According to r2SCAN meta-GGA, hexagonal GeMn3 [P6_3/mmc, #194] has an atomic volume of 14 Å³/atom. At the r2SCAN meta-GGA level, Fe7InN2 [Fm-3m] shows an atomic volume of 11 Å³/atom. According to HSE06 hybrid DFT, GeHgLi2O4 [Pmn2_1, #31] has an atomic volume of 12 Å³/atom. According to r2SCAN meta-GGA, In2LaPd2 [P2_1/m, #11] has an atomic volume of 23 Å³/atom.